Simulation summary

detailed balance with unit sticking on rev-vdW-DF2 gives CH3CHCHCCH adsorbed on the Mo(321) surface (remark: this method missed its lab check on binding energies) a log10 of the desorption rate constant in s⁻¹ at 200 °C of -29.7, a log10 of the desorption rate constant in s⁻¹ at 300 °C of -21.0 and a log10 of the desorption rate constant in s⁻¹ at 400 °C of -15.0.